Calculated properties

According to r²SCAN+rVV10, a polar o-phase (Pca21) Hf0.5Zr0.5O2 (111) film with 5 layers of metal ions and vacuum on both sides (polar axis c, Hf and Zr in alternate planes, at -3% biaxial strain, with 1 × (OH⁻ added on the positive face and H⁺ added on the negative face) per 43 Å² cell) (remark: not checked against measurements) has a mean bond length of oxygen with 2 cation neighbours on the negatively polarised face of 1.98 angstrom, a Bader charge averaged over O atoms bound to 2 cations on the face with negative polarization charge of -1.26 e, a mean bond length of oxygen with 3 cation neighbours on the negatively polarised face of 2.12 angstrom, a Bader charge averaged over O atoms bound to 3 cations on the face with negative polarization charge of -1.33 e, a mean bond length of oxygen with 4 cation neighbours on the negatively polarised face of 2.16 angstrom and a Bader charge averaged over O atoms bound to 4 cations on the face with negative polarization charge of -1.33 e.
At the r²SCAN+rVV10 level, a free-standing (101) film of 12 cation layers cut from polar orthorhombic (Pca21) HfO2 (polar axis c, bare) (remark: not checked against measurements; it may have no barrier to the lower form; only metastable) shows a mean bond length of oxygen with 2 cation neighbours on the negatively polarised face of 1.98 angstrom, a Bader charge averaged over O atoms bound to 2 cations on the face with negative polarization charge of -1.24 e, a mean bond length of oxygen with 3 cation neighbours on the negatively polarised face of 2.12 angstrom and a Bader charge averaged over O atoms bound to 3 cations on the face with negative polarization charge of -1.30 e.
At the r²SCAN+rVV10 level, an isolated TiO2(101) slab of 3 cation layers cleaved from bulk anatase (I41/amd) (pristine surface) (remark: not checked against measurements) shows a mean surface M–(μ_2-O) bond distance of 1.83 angstrom, an average q_Bader of surface O bound to 2 cations of -1.03 e, a mean surface M–(μ_3-O) bond distance of 1.97 angstrom and an average q_Bader of surface O bound to 3 cations of -1.21 e.
At the r²SCAN+rVV10 level, a free-standing (100) film of 5 cation layers cut from polar orthorhombic (Pca21) ZrO2 (polar axis c, bare) (remark: not checked against measurements; it may have no barrier to the lower form; only metastable) shows a mean surface M–(μ_2-O) bond distance of 2.02 angstrom, an average q_Bader of surface O bound to 2 cations of -1.27 e, a mean surface M–(μ_3-O) bond distance of 2.11 angstrom, an average q_Bader of surface O bound to 3 cations of -1.32 e, a mean surface M–(μ_4-O) bond distance of 2.24 angstrom and an average q_Bader of surface O bound to 4 cations of -1.35 e.